Simulation summary

With LAK on r²SCAN geometries, we obtain for CdTe:Cl (F-43m, N_Cl = 4.5×10²⁰ cm⁻³, 3.12% of Te sites) (periodic array of neutral dopants, at the undoped r2SCAN+rVV10 lattice, no spin-orbit coupling) (remark: not checked against measurements) a zone-folding-corrected Fermi velocity ratio vF(doped)/vF(undoped band) of 0.91, an unfolded spectral weight at the Fermi level of 71 %, a Cl-derived fraction of the band at the Fermi level EF of 3.6 % and a replaced-atom character of the undoped band at the Fermi surface of 1.7 %.